Calculated properties

1. L10 GaTi: PBE D_calc 6.20 g/cc, decomposition energy (negative if stable) -20 meV per atom, E_coh 4.42 eV/atom, density of states at the Fermi energy 0.71 per eV per atom
2. orthorhombic Be2Pt3Y2 (space group Pbam): r2SCAN D_calc 11.15 g/cc, decomposition energy (negative if stable) 61 meV per atom, E_coh 5.72 eV/atom, density of states at the Fermi energy 0.64 per eV per atom
3. cubic SrSeF6 (space group Fm-3m): HSE06 computed Eg (direct) 5.94 eV
4. trigonal Be2CaN2 (space group P-3m1): HSE06 computed Eg (direct) 4.23 eV